According to r²SCAN, CoNi3 (P63/mmc, No. 194) has a mean atomic volume of 10.6 A^3/atom. At the r²SCAN+rVV10 level, GeWTe3 (P-1, No. 2) shows an E_f of -0.07 eV atom⁻¹. According to r²SCAN, Sc11TiCo7B16 (P6/mmm, No. 191) has a D_calc of 4.67 g/cm³, a signed distance to the hull of all other phases (positive above) of 90 meV atom⁻¹, a cohesive energy (E_coh) of 5.81 eV atom⁻¹ and a D(E_F) of 0.36 per eV per atom. At the r²SCAN+U level, MnTe6O13(3-1-21) surface (R-3, No. 148) shows a valence band maximum below the vacuum level of 4.98 eV. When CaCO3 (calcite, R-3c) is measured, the surface energy is 0.23 J/m² ((10-11) face). According to r²SCAN, calcium carbonate(10-11) surface (P63/mmc, No. 194) has an E_surf of 0.47 J/m². At the HSE06+D3 level, In2Ge3Sb2 (Pc) shows a calculated E_gap of 0.69 eV. According to r²SCAN, CuGaAlPN4 (I-4, No. 82) has a D_calc of 5.06 g/cm³, a signed distance to the hull of all other phases (positive above) of 48 meV atom⁻¹ and a cohesive energy (E_coh) of 4.81 eV atom⁻¹. According to GGA-PBEsol, L10 NiPd(101) surface has an E_surf of 1.88 J/m². According to r²SCAN, Ba2V3MoAs4 (P4/nmm, No. 129) has an E_f of -0.82 eV atom⁻¹. According to r²SCAN+U+rVV10, AgMnSbO4F2 (P-1) has an E_f of -1.73 eV atom⁻¹. At the r²SCAN level, Tb4CoCd (F-43m, No. 216) shows a mean atomic volume of 25.0 A^3/atom. At the r²SCAN level, Fe3CoAs4 (P21/m, No. 11) shows an E(lowest collinear) − E(spin spiral) of 0.0 meV per magnetic atom, a spin rotation per unit length along the spiral propagation direction of 0 ° per nm and an angular deviation δθ from collinearity for the nearest twisted spin pair in the magnetic spiral of 0.00 degrees. At the r²SCAN linear response level, T′-phase neodymium cuprate shows a spin-wave bandwidth (linear response) of 504 meV, a Weiss constant θ from linear-response J_ij of -335 K, a magnon velocity from linear response of 132.6 km s⁻¹ and a linear-response MFA antiferromagnetic transition temperature T_N of 334 K. At the r²SCAN+rVV10 level, LuVBi2 (P-3m1, No. 164) (remark: the magnetic order is undecided) shows a highest magnetic moment on any atom of 2.36 μB, a magnetization of 0.00 T, a Fermi-level spin polarization magnitude of 0.00 % and an energy gain of the FM state over the most stable alternative spin configuration of -2 meV per magnetic atom. At the r²SCAN level, OsSb2O6 (C2/c, No. 15) shows a D_calc of 7.74 g/cm³, a signed distance to the hull of all other phases (positive above) of 31 meV atom⁻¹ and a cohesive energy (E_coh) of 4.68 eV atom⁻¹. According to r²SCAN, Sb2Si3S6 (P-1) has a mean atomic volume of 29.5 A^3/atom. At the HSE level, orthorhombic perovskite yttrium scandate shows a calculated lowest direct bandgap of 6.33 eV. At the r²SCAN level, Cu4WO5 (Cm, No. 8) shows an E_f of -1.20 eV atom⁻¹. At the GGA-PBEsol level, CuAu-I-type MnRh shows a shear modulus μ of 147 GPa and a modulus of elasticity of 361 GPa. According to r²SCAN+U, MgFe4O5 (P-1) has a D_calc of 5.37 g/cm³ and a signed distance to the hull of all other phases (positive above) of 23 meV atom⁻¹. According to r²SCANh, orthorhombic perovskite bismuth indate (Pna21, No. 33) has a net magnetic moment μ of 0.00 μ_B/atom. According to r²SCAN+rVV10, Sb2B4O5F8 (P1, No. 1) has a mean atomic volume of 12.3 A^3/atom. At the r²SCAN+rVV10 level, Ni2HfZrS6 (P-3m1) shows a highest magnetic moment on any atom of 1.25 μB, a magnetization of 0.00 T and a Fermi-level spin polarization magnitude of 0.00 %. According to HSE, Rb13Fe17O32 (I-4, No. 82) (remark: the magnetic order is undecided) has a highest magnetic moment on any atom of 3.90 μB, a magnetization of 0.06 T and an energy gain of the FM state over the most stable alternative spin configuration of -351 meV per magnetic atom. At the r²SCAN level, YCu3O6 (C2/c, No. 15) shows a net magnetic moment μ of 0.00 μ_B/atom. At the r²SCAN level, Ba3CaSi2O8 (P-3m1) shows a mean atomic volume of 15.3 A^3/atom. At the r²SCAN level, vanadium monoxide(120) surface (Pmmn, No. 59) shows an E_surf of 2.05 J/m². At the r²SCAN level, YCoIn2 (Imma, No. 74) (remark: the magnetic order is undecided) shows a net magnetic moment μ of 0.00 μ_B/atom. At the r²SCAN level, InB (P21, No. 4) shows an E_f of 0.09 eV atom⁻¹. At the r²SCAN level, ScTiPt2 (P-1, No. 2) shows a D_calc of 11.74 g/cm³, a signed distance to the hull of all other phases (positive above) of 4 meV atom⁻¹, a cohesive energy (E_coh) of 6.18 eV atom⁻¹ and a D(E_F) of 0.49 per eV per atom. According to r²SCAN, Ta3Ni2Ga (P4/mmm) has an E_f of -0.16 eV atom⁻¹. At the GGA-PBEsol level, TiCoPd2(111) surface (P4/mmm, No. 123) shows a work function Φ of 4.95 eV.